First-principles data

compound; system; theory; remark; ΔE(molecule → 2 OH) [eV]
one added water molecule (whole or as two hydroxyls) in amorphous In-Ga-Zn oxide (In:Ga:Zn = 3:2:1); at a site beside a void where it rests at charge 0 as two hydroxyls, with O bonded to Ga at 1.88 Å, In at 2.24 Å, and O bonded to Ga at 1.98 Å, In at 2.19 Å, In at 2.37 Å; hybrid DFT (HSE06); "a learned potential made the glass; not checked against measurements, and a related check on crystals missed; one site in one model"; -0.82
interstitial H2O (molecular or as 2 OH) in a-In-Ga-Zn-O with In:Ga:Zn = 1:2:1; at a site beside a void where it rests at charge 0 as two hydroxyls, with O bonded to Ga at 1.88 Å, Ga at 1.90 Å, and O bonded to Ga at 1.98 Å, Ga at 2.00 Å; hybrid DFT (HSE06); "a learned potential made the glass; not checked against measurements, and a related check on crystals missed; one site in one model"; -0.56
one added water molecule (whole or as two hydroxyls) in amorphous In-Zn oxide (In:Zn = 5:1); at a site beside a void where it rests at charge 0 as two hydroxyls, with O bonded to Zn at 2.01 Å, Zn at 2.06 Å, In at 2.16 Å, and O bonded to In at 2.25 Å, In at 2.27 Å, In at 2.28 Å; hybrid DFT (HSE06); "a learned potential made the glass; not checked against measurements, and a related check on crystals missed; one site in one model; includes a lasting rearrangement of the glass"; -0.55
interstitial H2O (molecular or as 2 OH) in a-In-Ga-Zn-O with In:Ga:Zn = 2:1:3; at a site beside a void where it rests at charge 0 as two hydroxyls, with O bonded to Zn at 1.92 Å, Zn at 2.01 Å, In at 2.25 Å, and O bonded to Zn at 1.92 Å, Zn at 2.06 Å, Zn at 2.20 Å; hybrid DFT (HSE06); "a learned potential made the glass; not checked against measurements, and a related check on crystals missed; one site in one model"; -0.38
one added water molecule (whole or as two hydroxyls) in amorphous In-Ga oxide (In:Ga = 2:1); at a site beside a void where it rests at charge 0 as two hydroxyls, with O bonded to Ga at 1.88 Å, Ga at 1.98 Å, and O bonded to In at 2.14 Å, In at 2.20 Å; hybrid DFT (HSE06); "a learned potential made the glass; not checked against measurements, and a related check on crystals missed; one site in one model"; -0.15
one added water molecule (whole or as two hydroxyls) in amorphous In-Zn oxide (In:Zn = 1:3); at a site beside a void where it rests at charge 0 as two hydroxyls, with O bonded to Zn at 1.95 Å, Zn at 2.09 Å, Zn at 2.13 Å, and O bonded to Zn at 2.01 Å, In at 2.19 Å, Zn at 2.46 Å; DD-PBE0; "a learned potential made the glass; not checked against measurements, and a related check on crystals missed; one site in one model; includes a lasting rearrangement of the glass"; -0.71
one added water molecule (whole or as two hydroxyls) in amorphous InGaZnO4 of low density (5.24 g/cm³); mean over sites beside voids; HISS; "a learned potential made the glass; not checked against measurements, and a related check on crystals missed"; -0.37
one added water molecule (whole or as two hydroxyls) in amorphous Ga-Zn oxide (Ga:Zn = 1:2); at a site beside a void where it rests at charge 0 as two hydroxyls, with O bonded to Ga at 1.90 Å, Zn at 2.02 Å, Zn at 2.43 Å, and O bonded to Zn at 1.96 Å, Zn at 1.97 Å; HISS; "a learned potential made the glass; not checked against measurements, and a related check on crystals missed; one site in one model"; -0.53
interstitial H2O (molecular or as 2 OH) in a-In-Ga-Zn-O with In:Ga:Zn = 1:4:1; at a site beside a void where it rests at charge 0 as two hydroxyls, with O bonded to Ga at 1.97 Å, In at 2.19 Å, and O bonded to Ga at 1.97 Å, Ga at 2.04 Å, Zn at 2.44 Å; HSE06 (relaxed in HSE06); "a learned potential made the glass; not checked against measurements, and a related check on crystals missed; one site in one model; includes a lasting rearrangement of the glass"; -0.24
one added water molecule (whole or as two hydroxyls) in amorphous In-Zn oxide (In:Zn = 1:1); at a site beside a void where it rests at charge 0 as two hydroxyls, with O bonded to Zn at 1.91 Å, Zn at 2.03 Å, In at 2.34 Å, and O bonded to Zn at 1.97 Å, In at 2.23 Å, Zn at 2.29 Å; DFT (r2SCAN); "a learned potential made the glass; not checked against measurements, and a related check on crystals missed; one site in one model"; -0.52
interstitial H2O (molecular or as 2 OH) in a-In-Ga-Zn-O with In:Ga:Zn = 1:3:6; at a site beside a void where it rests at charge 0 as two hydroxyls, with O bonded to Zn at 1.93 Å, Zn at 1.93 Å, and O bonded to Ga at 1.86 Å, Zn at 1.92 Å; hybrid DFT (HSE06); "a learned potential made the glass; not checked against measurements, and a related check on crystals missed; one site in one model; includes a lasting rearrangement of the glass"; -0.62
interstitial H2O (molecular or as 2 OH) in a-In-Ga-Zn-O with In:Ga:Zn = 4:1:1; averaged over void-adjacent sites; hybrid DFT (HSE06); "a learned potential made the glass; not checked against measurements, and a related check on crystals missed"; -0.71
interstitial H2O (molecular or as 2 OH) in a-In-Ga-Zn-O with In:Ga:Zn = 2:1:1; at a site beside a void where it rests at charge 0 as two hydroxyls, with O bonded to In at 2.14 Å, In at 2.14 Å, and O bonded to Zn at 2.06 Å, In at 2.12 Å; HISS; "a learned potential made the glass; not checked against measurements, and a related check on crystals missed; one site in one model"; -0.38
interstitial H2O (molecular or as 2 OH) in a-In-Ga-Zn-O with In:Ga:Zn = 2:1:2; at a site beside a void where it rests at charge 0 as two hydroxyls, with O bonded to Zn at 1.90 Å, In at 2.18 Å, and O bonded to Zn at 2.06 Å, Zn at 2.16 Å, Zn at 2.22 Å; DD-PBE0; "a learned potential made the glass; not checked against measurements, and a related check on crystals missed; one site in one model; includes a lasting rearrangement of the glass"; -0.20
one added water molecule (whole or as two hydroxyls) in amorphous In-Ga-Zn oxide (In:Ga:Zn = 1:1:4); at a site beside a void where it rests at charge 0 as two hydroxyls, with O bonded to Zn at 2.06 Å, Zn at 2.07 Å, Zn at 2.14 Å, and O bonded to Ga at 2.02 Å, Zn at 2.03 Å, Zn at 2.24 Å; HSE06 (relaxed in HSE06); "a learned potential made the glass; not checked against measurements, and a related check on crystals missed; one site in one model"; -0.60
one added water molecule (whole or as two hydroxyls) in amorphous In-Ga-Zn oxide (In:Ga:Zn = 1:1:2); at a site beside a void where it rests at charge 0 as two hydroxyls, with O bonded to Ga at 1.88 Å, In at 2.18 Å, and O bonded to Zn at 1.99 Å, Ga at 2.06 Å, Zn at 2.09 Å; HISS; "a learned potential made the glass; not checked against measurements, and a related check on crystals missed; one site in one model"; -0.30